Calculated properties

Calculations on Ag3ZrBr8 (R-3m) with r²SCAN+rVV10 yield a layer net moment of 0.98 μB per formula unit, a layer thickness between outermost nuclei of 3.18 Å, a layer strain when freed of -0.2 %, a layer spacing in the crystal of 6.06 Å and a shortest contact between layers of 3.82 Å. Calculations on VWSb (I4/mmm) with r²SCAN+rVV10 yield a layer net moment of 0.83 μB per formula unit, a layer thickness between outermost nuclei of 7.70 Å, a layer strain when freed of 0.2 %, a layer spacing in the crystal of 11.27 Å and a shortest contact between layers of 3.58 Å. With r²SCAN+U+rVV10, we obtain for C6H24Ba2N2NiO24 (P-1) a layer net moment of 2 μB per formula unit, a layer thickness between outermost nuclei of 9.70 Å, a layer spacing in the crystal of 8.28 Å and a shortest contact between layers of 1.82 Å. With r²SCAN+U+rVV10, we obtain for nickel dibromide (R-3m) a layer net moment of 2 μB per formula unit, a layer thickness between outermost nuclei of 2.87 Å, a layer strain when freed of 0.0 %, a layer spacing in the crystal of 6.13 Å and a shortest contact between layers of 3.89 Å.